DFT (r2SCAN) predicts that a sheet of CaH2O2 (+3% biaxial strain in its plane) has an energy relative to the unstrained cell of 6.996 meV/atom and a mean in-plane stress, positive in tension of 1.813 N/m.